Computed values

| crystal | system | method | remark | adsorption energy before reaction (negative if bound) [eV] | reaction energy (from the separated reactants to the separated products) [eV] |
|---|---|---|---|---|---|
| OH-terminated α-cristobalite SiO₂(101) with 4.9 OH nm⁻² as single silanols | reaction O-SiH2(NHtBu)* + HCOOH → O-SiH2(O2CH)* + tBuNH2 (co-reactant's ligand exchange; following O-H* + SiH2(NHtBu)2 → O-SiH2(NHtBu)* + tBuNH2; the grafted Si is bonded to one O of the surface), slab area 1.63 nm² per cell | HSE06-D3(BJ)//r²SCAN+rVV10 with a CCSD(T) cluster correction | not checked against measurements | -0.73 | -0.04 |